- an isolated pair of neutral Al and Pd atoms, lowest electronic state found, head-on collision, by centre-of-mass energy: scalar-relativistic r²SCAN (remark: not checked against measurements) distance of closest approach (at 1 eV) 1.650 Å, distance of closest approach (at 3 eV) 1.578 Å, distance of closest approach (at 10 eV) 1.427 Å, distance of closest approach (at 30 eV) 1.232 Å, distance of closest approach (at 100 eV) 0.993 Å, distance of closest approach (at 300 eV) 0.756 Å
- isolated N⁰–Sr⁰ atom pair, lowest electronic state found, head-on collision, by centre-of-mass energy: scalar-relativistic Hartree-Fock (remark: not checked against measurements) distance of closest approach (at 1000 eV) 0.412 Å, distance of closest approach (at 3000 eV) 0.2637 Å
- an isolated pair of neutral Al and Mo atoms, lowest electronic state found, head-on collision, by centre-of-mass energy: scalar-relativistic r²SCAN (remark: not checked against measurements) distance of closest approach (at 1 eV) 1.933 Å, distance of closest approach (at 3 eV) 1.776 Å, distance of closest approach (at 10 eV) 1.530 Å, distance of closest approach (at 30 eV) 1.283 Å, distance of closest approach (at 100 eV) 1.007 Å, distance of closest approach (at 300 eV) 0.744 Å
- isolated Si⁰–S⁰ atom pair, lowest electronic state found, head-on collision, by centre-of-mass energy: scalar-relativistic Hartree-Fock (remark: not checked against measurements) distance of closest approach (at 1000 eV) 0.417 Å, distance of closest approach (at 3000 eV) 0.251 Å
- isolated Rb⁰–Rh⁰ atom pair, lowest electronic state found, head-on collision, by centre-of-mass energy: scalar-relativistic Hartree-Fock (remark: not checked against measurements) distance of closest approach (at 3 eV) 2.089 Å, distance of closest approach (at 10 eV) 1.696 Å, distance of closest approach (at 30 eV) 1.421 Å, distance of closest approach (at 100 eV) 1.142 Å, distance of closest approach (at 300 eV) 0.909 Å, distance of closest approach (at 1000 eV) 0.661 Å
- isolated P⁰–Cd⁰ atom pair, lowest electronic state found, head-on collision, by centre-of-mass energy: scalar-relativistic PBE0 (remark: not checked against measurements) distance of closest approach (at 1000 eV) 0.551 Å, distance of closest approach (at 3000 eV) 0.3747 Å
- isolated C⁰–Mg⁰ atom pair, lowest electronic state found, head-on collision, by centre-of-mass energy: scalar-relativistic CCSD(T) (remark: not checked against measurements) distance of closest approach (at 1000 eV) 0.2706 Å, distance of closest approach (at 3000 eV) 0.1469 Å
- an isolated pair of neutral Rb and Hf atoms, lowest electronic state found, head-on collision, by centre-of-mass energy: scalar-relativistic PBE0 (remark: not checked against measurements) distance of closest approach (at 300 eV) 0.931 Å, distance of closest approach (at 1000 eV) 0.685 Å, distance of closest approach (at 3000 eV) 0.507 Å